Simulation summary

formula	symmetry	case	method	result
Tc₂AcSi₂	I4/mmm	-	PBE	calculated E_g 0.00 eV
Al₂MgGe₂	P-3m1	-	PBEsol	calculated E_g 0.00 eV
Lu2YS4	C2/m	wavelength: 633, thickness: 10	PBEsol	mean absorption cross section per unit volume of a small sphere in water at wavelengths from 400 to 700 nm 3.7 μm² per μm³; mean absorption cross section per unit volume of a small sphere in water at wavelengths from 700 to 1350 nm 20.3 μm² per μm³; average interband ε_2 from 800 to 2500 nm 2.7
RhGa3	Cmcm	-	r2SCAN+D4	net spin moment 0.00 μB per atom
Tl₆Ba	R-3m	-	r²SCAN	formation energy -0.17 eV atom⁻¹
Be₂Pd₂Ca	I4/mmm	-	r²SCAN	integrated solar absorptance A_sol of an optically flat surface 28 %; plasmonic figure of merit −ε′/ε″ at 633 nm 1.16; reflectance at 633 nm 75 %; luminous transmittance in daylight (10 nm film) 38 %; absolute reflectance anisotropy between polarizations at 633 nm 10 points; principal plasma energy ratio ħω_p,mid/ħω_p,max 1
Al₂Ir₂OsLa	Cmmm	-	r²SCAN	mass density 12.07 g/cm^3; E_compound − E_competing phases 131 meV atom⁻¹; cohesion energy 6.26 eV atom⁻¹; total DOS at the Fermi energy 0.59 per eV per atom
Nd₂VO₈P	Pc	-	r²SCAN	volume 12.8 Å^3/atom
Ta2ReTc	Fm-3m	-	r²SCAN	line resistivity at 8 nm linewidth and 300 K (square cross-section, r2SCAN) 24.1 micro-ohm cm
TiHfCCl₂	P3m1	-	r2SCAN+rVV10	mass density 6.19 g/cm^3; E_compound − E_competing phases 11 meV atom⁻¹; cohesion energy 6.07 eV atom⁻¹; total DOS at the Fermi energy 0.26 per eV per atom
Zr3Ga	P63/mmc	-	r²SCAN	volume 20.7 Å^3/atom
RhScH	P4/mmm	-	r²SCAN	ρ_ph(300 K) along the best-conducting direction (r2SCAN) 3.21 micro-ohm cm; maximum-to-minimum directional resistivity ratio from the r²SCAN functional 5.08; Ziman resistivity ρ_e-ph at T = 77 K (r²SCAN) 1.03 micro-ohm cm; r2SCAN phonon-limited TCR at 300 K 0.409 % per K; τ_Drude (300 K, r2SCAN) 25.0 fs; r2SCAN plasma frequency 5.32 eV
Ag2MgSe2	P-3m1	-	r²SCAN	net spin moment 0.00 μB per atom
Ca₄PBr₅	C2/m	-	r²SCAN	r2SCAN electronic dielectric constant 3.69
CuTe2I	P1	-	a calculation of effective masses (r2SCAN on HSE06+D3's structure, without spin-orbit coupling)	minimum eigenvalue of the hole effective-mass tensor 0.49 m₀; largest principal effective mass of holes 9.37 m₀; separation ΔE between the top valence band and the next lower band at the hole band edge 0.15 eV; minimum interband spacing to the next-higher band over near-edge electron states 0.36 eV; smallest separation ΔE_min to the next band for near-edge hole states 0.06 eV
Nb₂O₂IBr₃	P1	-	r2SCAN+D4	net spin moment 0.00 μB per atom